Calculated properties

* K₃Y₂AcO₆ in C2/m, no. 12: r²SCAN density of states effective mass for electrons 1.1 mₑ, effective density of states in the conduction band at 300 K 2.8e+19 cm^-3, ΔE to next CB 0.16 eV, effective hole mass 2.8 mₑ, m*_DOS,h 4.2 mₑ, valence-band effective DOS at 300 K 2.1e+20 cm^-3
* TlAuSnS₃ in P2₁/m, no. 11: r2SCAN+rVV10 density of states effective mass for electrons 1.7 mₑ, effective density of states in the conduction band at 300 K 5.5e+19 cm^-3, ΔE to next CB 0.21 eV, effective hole mass 1.6 mₑ, m*_DOS,h 4.0 mₑ, valence-band effective DOS at 300 K 2e+20 cm^-3
* KCeCdBr6 in P-31c: r2SCAN+U density of states effective mass for electrons 28 mₑ, effective density of states in the conduction band at 300 K 3.8e+21 cm^-3, energy separation to the next conduction band of the same spin 0.00 eV, ΔE from CBM to opposite-spin CBM 0.57 eV, m*_DOS,h 23 mₑ, valence-band effective DOS at 300 K 2.9e+21 cm^-3
* C₄H₈BrNO₂ in P2₁2₁2₁, no. 19: r2SCAN+rVV10 density of states effective mass for electrons 6.8 mₑ, effective density of states in the conduction band at 300 K 4.4e+20 cm^-3, ΔE to next CB 0.00 eV, effective hole mass 10 mₑ, m*_DOS,h 9.7 mₑ, valence-band effective DOS at 300 K 7.6e+20 cm^-3
* Na₃CeU₂Se₆ in C2/m, no. 12: r2SCAN+rVV10 density of states effective mass for electrons 0.61 mₑ, effective density of states in the conduction band at 300 K 1.2e+19 cm^-3, energy separation to the next conduction band of the same spin 0.32 eV, ΔE from CBM to opposite-spin CBM 0.44 eV, effective hole mass 2.9 mₑ, m*_DOS,h 7.6 mₑ
* ZrWO₄ in I4₁/amd, no. 141: r2SCAN+U density of states effective mass for electrons 1.7 mₑ, effective density of states in the conduction band at 300 K 5.4e+19 cm^-3, energy separation to the next conduction band of the same spin 0.00 eV, ΔE from CBM to opposite-spin CBM 0.10 eV, effective hole mass 2.5 mₑ, m*_DOS,h 6.4 mₑ
* barium zinc pyrovanadate in P2₁/c, no. 14: r²SCAN density of states effective mass for electrons 9.6 mₑ, effective density of states in the conduction band at 300 K 7.5e+20 cm^-3, ΔE to next CB 0.00 eV, effective hole mass 5.2 mₑ, m*_DOS,h 6.0 mₑ, valence-band effective DOS at 300 K 3.7e+20 cm^-3
* silver hexathiohypodiphosphate in P2₁/c, no. 14: r²SCAN density of states effective mass for electrons 1.9 mₑ, effective density of states in the conduction band at 300 K 6.6e+19 cm^-3, ΔE to next CB 0.00 eV, effective hole mass 5.0 mₑ, m*_DOS,h 7.2 mₑ, valence-band effective DOS at 300 K 4.9e+20 cm^-3
* EuBrCl in Pnma, no. 62: r2SCAN+rVV10 density of states effective mass for electrons 0.38 mₑ, effective density of states in the conduction band at 300 K 5.9e+18 cm^-3, energy separation to the next conduction band of the same spin 0.54 eV, ΔE from CBM to opposite-spin CBM 0.47 eV, m*_DOS,h 46 mₑ, valence-band effective DOS at 300 K 7.9e+21 cm^-3
* ordered PbZr₀.₅Ti₀.₅O₃ in Cm, no. 8: r²SCAN density of states effective mass for electrons 3.0 mₑ, effective density of states in the conduction band at 300 K 1.3e+20 cm^-3, ΔE to next CB 0.00 eV, effective hole mass 0.64 mₑ, m*_DOS,h 0.70 mₑ, valence-band effective DOS at 300 K 1.5e+19 cm^-3
* SrYCuSe₃ in Pnma, no. 62: r²SCAN density of states effective mass for electrons 0.71 mₑ, effective density of states in the conduction band at 300 K 1.5e+19 cm^-3, ΔE to next CB 0.23 eV, effective hole mass 0.89 mₑ, m*_DOS,h 1.1 mₑ, valence-band effective DOS at 300 K 2.8e+19 cm^-3
* potassium neodymium tetraphosphate in C2/c, no. 15: r²SCAN density of states effective mass for electrons 0.53 mₑ, effective density of states in the conduction band at 300 K 9.6e+18 cm^-3, ΔE to next CB 0.27 eV, effective hole mass 6.7 mₑ, m*_DOS,h 8.5 mₑ, valence-band effective DOS at 300 K 6.2e+20 cm^-3
* Ba₂HOI in C2/m, no. 12: r2SCAN+rVV10 density of states effective mass for electrons 1.5 mₑ, effective density of states in the conduction band at 300 K 4.6e+19 cm^-3, ΔE to next CB 0.65 eV, effective hole mass 3.0 mₑ, m*_DOS,h 5.5 mₑ, valence-band effective DOS at 300 K 3.2e+20 cm^-3
* Sr₃Ga₂(SeO₃)₆ in R-3c, no. 167: r²SCAN density of states effective mass for electrons 2.5 mₑ, effective density of states in the conduction band at 300 K 1e+20 cm^-3, ΔE to next CB 0.00 eV, effective hole mass 17 mₑ, m*_DOS,h 14 mₑ, valence-band effective DOS at 300 K 1.3e+21 cm^-3
* CaCoRuO6 in P312: r2SCAN+U density of states effective mass for electrons 5.1 mₑ, effective density of states in the conduction band at 300 K 2.9e+20 cm^-3, energy separation to the next conduction band of the same spin 0.06 eV, effective hole mass 4.5 mₑ, m*_DOS,h 5.1 mₑ, valence-band effective DOS at 300 K 2.9e+20 cm^-3
* Ga₄SnSb₂Te in I-42m, no. 121: r2SCAN+rVV10 density of states effective mass for electrons 0.032 mₑ, effective density of states in the conduction band at 300 K 1.4e+17 cm^-3, ΔE to next CB 0.58 eV, effective hole mass 0.31 mₑ, m*_DOS,h 0.86 mₑ, valence-band effective DOS at 300 K 2e+19 cm^-3
* MgGeSiO₅ in C2/c, no. 15: r²SCAN density of states effective mass for electrons 0.39 mₑ, effective density of states in the conduction band at 300 K 6.2e+18 cm^-3, ΔE to next CB 1.78 eV, effective hole mass 3.0 mₑ, m*_DOS,h 8.5 mₑ, valence-band effective DOS at 300 K 6.2e+20 cm^-3
* C32H40N2O4 in P1: r2SCAN+rVV10 density of states effective mass for electrons 17 mₑ, effective density of states in the conduction band at 300 K 1.8e+21 cm^-3, ΔE to next CB 0.54 eV, effective hole mass 30 mₑ, m*_DOS,h 13 mₑ, valence-band effective DOS at 300 K 1.1e+21 cm^-3
* Y3AlO6 in R-3: r²SCAN density of states effective mass for electrons 4.3 mₑ, effective density of states in the conduction band at 300 K 2.2e+20 cm^-3, ΔE to next CB 0.09 eV, effective hole mass 2.3 mₑ, m*_DOS,h 6.0 mₑ, valence-band effective DOS at 300 K 3.7e+20 cm^-3
* RbKGeSe₃ in P-1, no. 2: r2SCAN+rVV10 density of states effective mass for electrons 1.3 mₑ, effective density of states in the conduction band at 300 K 3.9e+19 cm^-3, ΔE to next CB 0.67 eV, effective hole mass 2.6 mₑ, m*_DOS,h 6.0 mₑ, valence-band effective DOS at 300 K 3.7e+20 cm^-3
* C14H16N4S2Si in P-1: r2SCAN+rVV10 density of states effective mass for electrons 4.0 mₑ, effective density of states in the conduction band at 300 K 2e+20 cm^-3, ΔE to next CB 0.26 eV, effective hole mass 16 mₑ, m*_DOS,h 8.7 mₑ, valence-band effective DOS at 300 K 6.4e+20 cm^-3
* KNi(SO4)F in Pna21: r2SCAN+U density of states effective mass for electrons 5.5 mₑ, effective density of states in the conduction band at 300 K 3.3e+20 cm^-3, energy separation to the next conduction band of the same spin 0.07 eV, effective hole mass 5.9 mₑ, m*_DOS,h 5.0 mₑ, valence-band effective DOS at 300 K 2.8e+20 cm^-3
* bismuth(III) sulfide in R-3m, no. 166: r2SCAN+rVV10 density of states effective mass for electrons 0.46 mₑ, effective density of states in the conduction band at 300 K 7.8e+18 cm^-3, ΔE to next CB 1.10 eV, effective hole mass 0.77 mₑ, m*_DOS,h 0.81 mₑ, valence-band effective DOS at 300 K 1.8e+19 cm^-3
* SrErNpO6 in P-31c: r²SCAN density of states effective mass for electrons 34 mₑ, effective density of states in the conduction band at 300 K 4.9e+21 cm^-3, ΔE to next CB 0.00 eV, effective hole mass 5.1 mₑ, m*_DOS,h 7.8 mₑ, valence-band effective DOS at 300 K 5.4e+20 cm^-3
* C₁₂H₆Br₄O₄S in C2/c, no. 15: r2SCAN+rVV10 density of states effective mass for electrons 9.0 mₑ, effective density of states in the conduction band at 300 K 6.8e+20 cm^-3, ΔE to next CB 0.00 eV, effective hole mass 3.6 mₑ, m*_DOS,h 6.2 mₑ, valence-band effective DOS at 300 K 3.9e+20 cm^-3
* Rb₄NpPu₃O₁₂ in Immm, no. 71: r²SCAN density of states effective mass for electrons 5.5 mₑ, effective density of states in the conduction band at 300 K 3.3e+20 cm^-3, energy separation to the next conduction band of the same spin 0.00 eV, effective hole mass 3.9 mₑ, m*_DOS,h 3.9 mₑ, valence-band effective DOS at 300 K 1.9e+20 cm^-3
* CsNiO₂ in C2/c, no. 15: r2SCAN+U density of states effective mass for electrons 25 mₑ, effective density of states in the conduction band at 300 K 3.2e+21 cm^-3, energy separation to the next conduction band of the same spin 0.01 eV, effective hole mass 6.2 mₑ, m*_DOS,h 12 mₑ, valence-band effective DOS at 300 K 1.1e+21 cm^-3
* Fr₃Al₂H₉ in P6₃/mmc, no. 194: r²SCAN density of states effective mass for electrons 0.77 mₑ, effective density of states in the conduction band at 300 K 1.7e+19 cm^-3, ΔE to next CB 0.00 eV, effective hole mass 7.6 mₑ, m*_DOS,h 12 mₑ, valence-band effective DOS at 300 K 1e+21 cm^-3
* Tl₅Se₂Cl in P4/ncc, no. 130: r2SCAN+rVV10 density of states effective mass for electrons 0.43 mₑ, effective density of states in the conduction band at 300 K 7e+18 cm^-3, ΔE to next CB 0.12 eV, effective hole mass 0.25 mₑ, m*_DOS,h 0.26 mₑ, valence-band effective DOS at 300 K 3.4e+18 cm^-3
* SrNiF5 in P212121: r2SCAN+U density of states effective mass for electrons 13 mₑ, effective density of states in the conduction band at 300 K 1.2e+21 cm^-3, energy separation to the next conduction band of the same spin 0.00 eV, ΔE from CBM to opposite-spin CBM 1.53 eV, effective hole mass 3.9 mₑ, m*_DOS,h 2.3 mₑ
* Na₂LiCuO₂ in P4₂/mnm, no. 136: r²SCAN density of states effective mass for electrons 2.7 mₑ, effective density of states in the conduction band at 300 K 1.1e+20 cm^-3, ΔE to next CB 0.90 eV, effective hole mass 5.3 mₑ, m*_DOS,h 23 mₑ, valence-band effective DOS at 300 K 2.7e+21 cm^-3
* CsV4Se8O24Cl in I4: r2SCAN+U density of states effective mass for electrons 4.6 mₑ, effective density of states in the conduction band at 300 K 2.5e+20 cm^-3, energy separation to the next conduction band of the same spin 0.00 eV, ΔE from CBM to opposite-spin CBM 0.59 eV, effective hole mass 26 mₑ, m*_DOS,h 7.2 mₑ